First-principles data

* Zn in place of one Ni atom 4.3 Å below the Al-terminated NiAl(100) surface: r2SCAN+rVV10 on rescaled rev-vdW-DF2 geometries (remark: the same calculation in rev-vdW-DF2 missed its lab check on pure metals; the clean slab may be magnetic) formation energy of substitutional Zn on the Ni site, referenced to solid Zn and ferromagnetic solid Ni 1.57 eV
* Zr in place of Hf at the 180° domain wall on (010) in polar orthorhombic (Pca21) HfO2, with the tetragonal pattern kept and the polar layers in register, at -2% biaxial strain across the polar axis, charge 0, defect at (0, 0, 0) of the non-polar parent's cell, one defect per 52 Å² of wall: r2SCAN on r2SCAN+rVV10 geometries (remark: not checked against measurements) binding energy between defect and domain wall, E_b > 0 for attraction 0.037 eV, energy difference between the two domains (absolute value) 0.001 eV